Within r²SCAN, F-site Se in rutile MgF2 (#136) is found to have a minimum Se–F interatomic distance in charge state +2 of 1.98 Å, a Δr(Se) from the lattice site, q = +2 of 1.44 Å, a minimum Se–F interatomic distance in charge state +1 of 2.45 Å, a Δr(Se) from the lattice site, q = +1 of 0.67 Å, a minimum Se–Mg interatomic distance in charge state -1 of 2.34 Å and a Δr(Se) from the lattice site, q = -1 of 0.70 Å.